Computed values

crystal  symmetry  theory  remark  net spin moment [μB/atom]
Zr2NiAs2  P63/mmc  DFT-r2SCAN  -  0.00
V₃B₇  P6/m, hexagonal  DFT-r2SCAN  -  0.00
KBaNb₂O₅F  P4/mmm, tetragonal  DFT-r2SCAN  -  0.00
IrBe₅  F4̄3m, cubic  DFT-r2SCAN  -  0.00
Li₂Ca₃Pr₃Zn₄  P4/mmm, tetragonal  DFT-r2SCAN  4f moments left out; the magnetic order is undecided  0.02
CdIn₂GeN₄  I4̄2m, tetragonal  DFT-r2SCAN  -  0.00
Rb₂TlP₇  Cc, monoclinic  r2SCAN+rVV10  -  0.00
RbInTe₂  I4/mcm, tetragonal  r2SCAN+rVV10  -  0.00
Lu₅Sn₃O  I4/mcm, tetragonal  r2SCAN+rVV10  the magnetic order is undecided  0.13
CoAl5(BO3)6  P321  DFT-r2SCAN  -  0.00
VNiBe2  Fm-3m  DFT-PBEsol  -  0.33
Bi₃As₅O₁₂  P1, triclinic  r2SCAN+D4  -  0.00
SnGe₃Se₄  R3m, rhombohedral  r2SCAN+rVV10  -  0.00
HoS₂  P1̄, triclinic  DFT-r2SCAN  4f moments left out  0.00
Be₂PH  R3̄m, rhombohedral  r2SCAN+rVV10  -  0.00
MnPdCu6  Fm-3m  DFT-r2SCAN  -  0.55
V₂AlC MAX phase  P6₃/mmc, hexagonal  DFT-r2SCAN  -  0.00
RuIr₃In₄  Im3̄m, cubic  r2SCAN+rVV10  -  0.00
LiTaN₂  I4̄2d, tetragonal  DFT-r2SCAN  -  0.00
Ta₄WSi₃  I4/mcm, tetragonal  DFT-r2SCAN  -  0.00
Sc₅AsTe₅  C2/m, monoclinic  r2SCAN+rVV10  -  0.00
Rb₂Sn₂O₃  R3̄m, rhombohedral  DFT-r2SCAN  -  0.00
La₃ZnN₂  P6₃/mmc, hexagonal  DFT-r2SCAN  -  0.00
AcMgAl₃  I4̄m2, tetragonal  DFT-r2SCAN  -  0.00